crystal; case; functional; remark; total electron-impact ionization cross section at 12 eV [Å²]; total electron-impact ionization cross section at 15 eV [Å²]; total electron-impact ionization cross section at 20 eV [Å²]; total electron-impact ionization cross section at 30 eV [Å²]; total electron-impact ionization cross section at 50 eV [Å²]; total electron-impact ionization cross section at 70 eV [Å²]
gaseous BH2(NH2); name: aminoborane; binary-encounter-Bethe (BEB) theory on G0W0 levels//ωB97X-D3(BJ); not checked against measurements; 0.0455; 0.619; 1.81; 3.62; 5.07; 5.37
gaseous CH2FBr; name: bromofluoromethane; binary-encounter-Bethe (BEB) theory on G0W0 levels//ωB97X-D3(BJ); not checked against measurements; 0.232; 1.12; 2.69; 5.10; 7.17; 7.67
gaseous HCOOMe; name: methyl formate; binary-encounter-Bethe (BEB) theory on G0W0 levels//ωB97X-D3(BJ); not checked against measurements; 0.0524; 0.518; 1.94; 4.54; 7.06; 7.87
gaseous GeF4(SMe2); name: (dimethyl sulfide)tetrafluorogermanium; binary-encounter-Bethe (BEB) theory on G0W0 levels//ωB97X-D3(BJ); not checked against measurements; 0.119; 0.694; 3.64; 8.98; 14.2; 15.9
gaseous GeH2(OH)2; name: dihydroxygermane; binary-encounter-Bethe (BEB) theory on G0W0 levels//ωB97X-D3(BJ); not checked against measurements; 0.0207; 0.712; 2.36; 4.90; 7.15; 7.78
gaseous IrF2Cl2; name: dichlorodifluoroiridium; binary-encounter-Bethe (BEB) theory on G0W0 levels//ωB97X-D3(BJ); not checked against measurements; 0.0494; 1.24; 4.21; 8.69; 12.7; 13.8
gaseous GeF4(PMe3); name: tetrafluoro(trimethylphosphine)germanium; binary-encounter-Bethe (BEB) theory on G0W0 levels//ωB97X-D3(BJ); not checked against measurements; 0.113; 0.793; 4.53; 11.0; 17.1; 19.0
gaseous TiH2Cl2; name: dichlorodihydridotitanium; binary-encounter-Bethe (BEB) theory on G0W0 levels//ωB97X-D3(BJ); not checked against measurements; 0.0128; 1.48; 4.33; 7.90; 10.6; 11.1
gaseous NbF5(OMe2); name: (dimethyl ether)pentafluoroniobium; binary-encounter-Bethe (BEB) theory on Hartree-Fock orbitals with an ωB97M-V threshold; not checked against measurements; 0.0165; 0.220; 1.60; 6.09; 11.0; 13.1
gaseous SiMe3(nBu); name: butyltrimethylsilane; binary-encounter-Bethe (BEB) theory on G0W0 levels//ωB97X-D3(BJ); not checked against measurements; 0.556; 3.10; 9.14; 17.7; 24.1; 25.2
gaseous AlH3(NHMe2); name: (dimethylamine)trihydridoaluminium; binary-encounter-Bethe (BEB) theory on G0W0 levels//ωB97X-D3(BJ); not checked against measurements; 0.779; 2.30; 5.34; 9.51; 12.5; 12.9
gaseous S(O)H; name: hydridooxosulfur; binary-encounter-Bethe (BEB) theory on G0W0 levels//ωB97X-D3(BJ); not checked against measurements; 0.147; 0.589; 1.67; 3.33; 4.81; 5.20
gaseous LaCl3(C2H4); name: trichloro(ethylene)lanthanum; binary-encounter-Bethe (BEB) theory on G0W0 levels//ωB97X-D3(BJ); not checked against measurements; 0.567; 3.86; 8.80; 15.3; 20.4; 21.1
gaseous CF2ICF2I; name: tetrafluoro-1,2-diiodoethane; binary-encounter-Bethe (BEB) theory on G0W0 levels//ωB97X-D3(BJ); not checked against measurements; 0.947; 3.08; 6.43; 11.6; 16.0; 17.1
gaseous C6F6; name: hexafluorobenzene; binary-encounter-Bethe (BEB) theory on G0W0 levels//ωB97X-D3(BJ); not checked against measurements; 0.339; 0.979; 2.94; 7.77; 13.2; 15.4
gaseous SbO2; name: antimony dioxide; binary-encounter-Bethe (BEB) theory on Hartree-Fock orbitals with an ωB97M-V threshold; not checked against measurements; 0.366; 1.28; 2.79; 4.91; 6.63; 7.05